Calculated properties

When Al₅Ru (P3̄m1) is calculated with PBEsol+DMFT, the largest lasting moment of a d shell in the paramagnet is 0.085 μB, the largest instantaneous moment of a d shell is 1.442 μB and the mass enhancement of the quasiparticles is 1.074.